{"formula": "RbAlPH", "sg": "#186", "xc": "r²SCAN", "calculated energy gap [eV]": 2.54}
{"formula": "GaAlAsSb(010) surface", "sg": "#26", "case": "14.4 Å slab", "xc": "HSE06", "calculated energy gap [eV]": 0.93}